Simulation summary

| compound | symmetry | method | result |
|---|---|---|---|
| Rb3CeAc2O6 | C2/m | hybrid DFT (HSE06) | calculated Eg (direct) 2.36 eV |
| CrPd3Cu2 | Cmmm | DFT (r2SCAN) | ΔEf -0.13 eV/atom |
| RbTiBr3 | P-1 | r2SCAN+U+rVV10 | n(Rb 4p) per atom summed over filled states 6.0; normalized first moment of the occupied Rb 4p projected density of states about the VBM -11.50 eV; n(Ti 3d) per atom summed over filled states 2.7; normalized first moment of the occupied Ti 3d projected density of states about the VBM -1.30 eV; n(Br 4p) per atom summed over filled states 5.6; normalized first moment of the occupied Br 4p projected density of states about the VBM -3.58 eV |
| La3Bi2Te | P-3m1 | r2SCAN+rVV10 | total DOS at the Fermi energy calculated with SOC 0.37 per eV per atom |
| NaCuMnCl6 | P312 | r2SCAN+U | total magnetic moment per atom 0.33 μ_B/atom |
| Ti3CrGa2C2 | P3m1 | DFT (r2SCAN) | maximum sphere-projected spin moment 1.61 Bohr magnetons |
| C6H8N2 | P21/c | r2SCAN+rVV10 | first-neighbor distance r(C–H) 1.09 Å; first-neighbor distance r(C–N) 1.33 Å |
| Cu6Ga2Al | C2/m | DFT (r2SCAN) | ΔEf -0.10 eV/atom |